Crystal  Symmetry  Theory  Lowest Γ-point phonon frequency excluding acoustic modes (imaginary reported as negative) [cm-1]
MgMnBi  F-43m  PET-OMat-S (machine-learned potential)  139.8